Computed values

beta-Ga2O3 (C2/m), Ge on Ga's site next to interstitial O, charge 0, spin 1/2, on the Ga site with 4 O at a mean 1.84 Å, about C1 symmetry, nucleus: Ga with 6 O at 1.93 to 2.07 Å, 2.89 Å from the atom with the most spin
functional: PBEsol on HSE06 geometries
remark: this charge is never the stable one; the isotropic part lacks core polarization
isotropic ⁶⁹Ga hyperfine coupling a: -21.4 MHz
axial ⁶⁹Ga hyperfine coupling b (A∥ = a + 2b): -0.50 MHz

wurtzite GaN (P63mc), As on N's site next to Mn on Ga's site, charge +2, spin 1, about C3v symmetry, nucleus: Ga with 4 N at 1.91 to 2.01 Å, 2.91 Å from the atom with the most spin, mean of 3 alike
functional: PBEsol on HSE06 geometries
remark: the isotropic part lacks core polarization
isotropic ⁶⁹Ga hyperfine coupling a: 31.3 MHz
axial ⁶⁹Ga hyperfine coupling b (A∥ = a + 2b): 2.91 MHz

zinc-blende GaAs (F-43m), N on As's site next to Si on Ga's site, charge 0, spin 1/2, about Cs symmetry, nucleus: Ga with 1 N at 2.16 Å and 3 As at 2.50 to 2.51 Å, 3.34 Å from the atom with the most spin, mean of 2 alike
functional: PBEsol on HSE06 geometries
remark: this charge is never the stable one; probably depends on the cell's size; the isotropic part lacks core polarization
isotropic ⁶⁹Ga hyperfine coupling a: 462 MHz
axial ⁶⁹Ga hyperfine coupling b (A∥ = a + 2b): 5.65 MHz